Computed values

Formula; Space group; Functional; Result
orthorhombic PtRb3O2; No. 58; r2SCAN+rVV10; "NN Pt–O separation 1.94 Å; NN Rb–O separation 2.68 Å"
monoclinic AuCuPd2Ti; No. 11; DFT-r2SCAN; "NN Cu–Au separation 2.63 Å; NN Ti–Pd separation 2.65 Å"
tetragonal Ag2BaBSe4; No. 121; DFT-r2SCAN; "NN B–Se separation 2.06 Å; NN Ag–Se separation 2.67 Å; NN Ba–Se separation 3.32 Å"
trigonal PaTlRbCl6; No. 163; r2SCAN+rVV10; "NN Pa–Cl separation 2.65 Å; NN Tl–Cl separation 3.18 Å; NN Rb–Cl separation 3.28 Å"